Calculated properties

Formula	Symmetry	Theory	Remark	net magnetic moment μ [μ_B/atom]
Sc3Se2S2	C2/m	r2SCAN	-	0.00
V$_2$Si	I4/mcm, #140	r2SCAN	the magnetic order is undecided	0.20
La$_{17}$Sn$_6$VO$_{36}$	P1, #1	r2SCAN	the magnetic order is undecided	0.03
CaGe$_2$O$_5$	P$\bar{1}$, #2	r2SCAN	-	0.00
ErIrGa	Pnma, #62	r2SCAN	4f moments left out	0.00
Cu$_2$BeSnTe$_4$	I$\bar{4}$, #82	HSEsol	-	0.00
Ba$_2$TaS$_4$	I4/mmm, #139	r2SCAN+rVV10	-	0.00
Ba$_{15}$CdZr$_4$Ti$_{12}$O$_{48}$	Cm, #8	HSE06	-	0.00
Y$_8$Sc$_{23}$CrO$_{48}$	P2, #3	r2SCAN	the magnetic order is undecided	0.04
PbZrO$_3$	Amm2, #38	r2SCAN0	-	0.00
Ba3Au3Zn	Cmcm	r2SCAN+rVV10	-	0.00
CuZn2GaS4	I-4	HSE06	-	0.00
rock salt ZrAs	-	r2SCAN	-	0.00
Hg$_{13}$Cd$_2$	R$\bar{3}$m, #166	r2SCAN	-	0.00
Ca$_{32}$ZrTi$_7$N$_{32}$	P1, #1	r2SCANh	-	0.00
LaB$_6$	Pm$\bar{3}$m, #221	r2SCAN	-	0.00
sinhalite (MgAlBO$_4$)	-	r2SCAN+rVV10	-	0.00
Cs4Fe2O5	C2/c	r2SCAN+U	-	0.00
La$_5$HgTe$_4$	I4/m, #87	r2SCAN+rVV10	-	0.00
scheelite-type YAsO$_4$	I4$_1$/a, #88	HSE06	-	0.00
stannite Cu$_2$CdSnS$_4$	I$\bar{4}$2m, #121	r2SCAN+rVV10	-	0.00
Pr$_2$CuGe$_3$	Fmmm, #69	r2SCAN+rVV10	4f moments left out	0.00
La3LuSe6	Pnnm	r2SCAN	-	0.00
Sc$_3$GaN	Pm$\bar{3}$m, #221	r2SCAN+rVV10	-	0.00
KLiF$_2$	P4/nmm, #129	r2SCAN+rVV10	-	0.00
Cu16GaB15Se32	I-4	r2SCANh	-	0.00
RhSbAs	P2$_1$/c, #14	r2SCAN	-	0.00
η-Ti$_4$Zn$_2$N	-	r2SCAN+rVV10	-	0.00
MnPSe$_3$	R$\bar{3}$, #148	r2SCAN+rVV10	-	0.00
BiTa$_3$O$_9$	P2$_1$/m, #11	r2SCAN	-	0.00
HgTi$_3$N$_2$	P6$_3$/mmc, #194	PBEsol	-	0.00
BeCdSi2As4	I-4	r2SCANh	-	0.00